{"formula": "P21/c Hf0.5Zr0.5O2 with 6.25% of the cations replaced by Y, charge-balanced by O vacancies at 1.56% site concentration", "case": "lattice-matched to the polar phase's (111) plane under +3% biaxial strain, own minimum-energy orientation, cation disorder from a single Hf15Zr15Y2O63 SQS", "xc": "r²SCAN+rVV10", "average Bader charge of Y [e]": 2.24, "average Bader charge of Hf [e]": 2.71, "average Bader charge of Zr [e]": 2.68, "average Bader charge of O [e]": -1.35}